Crystal; Space group; Theory; Remark; Energy relative to the composition-weighted average of Ca2Hf3O8 and Sr2Hf3O8 in their C2/m forms [meV/atom]
SrCaHf3O8; Cm, No. 8; DFT (LDA); doubtful: it includes the strain energy of another functional's geometry; 4.367